Computed values

DFT (r2SCAN) gives Ge on C's site at the extrinsic stacking fault on (111) in SiC in F-43m (charge 0) (remark: not checked against measurements) a segregation energy (on the site nearest the fault plane, negative if bound) of -0.027 eV and a change in the fault energy per 1% of sites (estimated for a dilute random solution) of 1.6 mJ/m².

BEEF-vdW on rescaled rev-vdW-DF2 geometries predicts that N in place of one Co atom 3.0 Å below the Co/Si-terminated CoSi(100) surface (N relaxes off the site) (remark: the same calculation in rev-vdW-DF2 missed its lab check on pure metals) has a segregation energy (from the like site 4.3 Å deep, negative if this site is favored) of -0.41 eV.